Calculated properties

formula	space group	theory	mean shielding of ³¹P [ppm]	spread of ³¹P's shielding between its sites [ppm]
Sr2P2Se6	P21/c, #14	r²SCAN-L	128	0